First-principles data

We ran r2SCAN on the (100) ZrGeTe surface (P4/nmm) (7.7 Å film) and found that its surface formation energy is 1.20 J/m2.
When a 2D slab of TiSSe (P3m1) (4 layers) is calculated with vdW-DF2 (remark: doubtful), the electron work function is 5.70 eV.